{"formula": "Sc3RhCo2", "sg": "P4/mmm", "case": "(101) surface, 11.8 Å thick layer", "xc": "DFT-HSE06", "calculated band-gap energy [eV]": 0.00}